Simulation summary

compound  symmetry  case  theory  remark  result
amorphous In-Zn-O with In:Zn = 1:1  -  O atom (bonded to 4 In; 3.89 Å from the defect) at interstitial H (charge +1; as a hydroxyl; nearest metals Zn at 2.4 Å, Zn at 2.6 Å, In at 2.6 Å, In at 2.8 Å and In at 3.0 Å)  LAK on r2SCAN geometries  such values missed their lab check; a learned potential made the glass  C_Q (e²qQ/h) of ¹⁷O 3.01 MHz
(101) face of alpha-cristobalite SiO2 carrying 4.9 hydroxyls per square nanometre as single silanols  -  surface O atom (bonded to H and Si, and to Ga of the adsorbate; donating an H bond to O; level with the adsorbate-free surface's top heavy atom) beside the adsorbed product of the step O-GaMe2* + O3 → O-GaMe(CH2-OOOH)* (earlier: GaMe3 binds at O-H and loses Me as CH4), coverage 0.61 per nm²  HSE06 ΔSCF on r2SCAN+rVV10 geometries  its lab check passed, but had no case like this; the product may have lower forms  O 1s binding energy (referenced to the vacuum level of the adsorbate-free surface, calibrated to one measured line) 539.28 eV; oxygen 1s core-electron binding energy shift (ΔCEBE) from the same level in the substrate 1.33 eV
GaEt3 adsorbed on amorphous Si3N4 with 4.3 NH2 and 4.3 NH per nm²  -  coverage 0.86 per nm², intact  r2SCAN+rVV10  not checked against measurements; one small patch, and a learned potential made the glass; the surface is metastable, as it has a lower form  E_ads (negative for stable adsorption) -1.36 eV
wurtzite AlN  P63mc  K on Al's site, charge -2  PBEsol (partly with r2SCAN force constants) + T-matrix  not checked against measurements; the defect's scattering is probably a little low; a weak resonance can come from the cell's size  resonant frequency of phonon–defect scattering 3.6 THz